{"formula": "SbTe2", "sg": "C2/m", "xc": "DFT-HSE06", "calculated band gap [eV]": 0.0}